First-principles data

| crystal | symmetry | case | theory | remark | result |
|---|---|---|---|---|---|
| iron monoaluminide (FeAl) | Pm-3m | shear displacement by [001] across the (100) plane | LDA on r2SCAN geometries | not checked against measurements | unstable stacking fault energy (relaxed only along the normal) 2448 mJ/m² |
| aluminum phosphide (AlP) | F-43m | slip by 1/2[1-10] on the (110) plane | HSE06 on r2SCAN geometries | not checked against measurements | unstable stacking fault energy (also relaxed sideways) 1715 mJ/m² |
| zinc selenide (ZnSe) | F-43m | slip by 1/6[11-2] on the (111) plane, glide set, 3% compressive strain normal to the slip plane, including the work done against the constant normal stress | PBEsol on r2SCAN geometries | not checked against measurements | unstable stacking fault energy (relaxed only along the normal) 862 mJ/m²; fault energy after the whole slip (relaxed only along the normal) 29.0 mJ/m² |
| boron arsenide (BAs) | F-43m | slip by 1/2[1-10] on the (111) plane, shuffle-type slip, interplanar direction compressed by 3%, energy counted with the work against the fixed normal stress | LDA on r2SCAN geometries | not checked against measurements | unstable stacking fault energy (relaxed only along the normal) 3226 mJ/m² |
| indium nitride (InN) | P63mc | slip by 1/3[-1-123] on the (11-22) plane, cut between adjacent atomic planes with a spacing of 1.14 Å | LDA on r2SCAN geometries | not checked against measurements | unstable stacking fault energy (relaxed only along the normal) 2324 mJ/m² |
| carbon (C) | Fd-3m | slip by 1/2[1-10] on the (111) plane, shuffle set, free-electron concentration of 2×10²⁰ cm⁻³ | HSE06 on r2SCAN geometries | not checked against measurements | unstable stacking fault energy (also relaxed sideways) 9521 mJ/m² |
| AlN | P63mc | slip by [0001] on (10-10), between atomic planes 1.79 Å apart | HSE06 on r2SCAN geometries | not checked against measurements; a relaxation didn't converge; the crystal came apart on this path, so it's no barrier to slip | unstable stacking fault energy (relaxed only along the normal) 5327 mJ/m² |
| indium arsenide (InAs) | F-43m | slip by 1/2[1-10] on the (111) plane, shuffle set, free-electron concentration of 2×10²⁰ cm⁻³ | LDA on r2SCAN geometries | not checked against measurements | unstable stacking fault energy (relaxed only along the normal) 752 mJ/m² |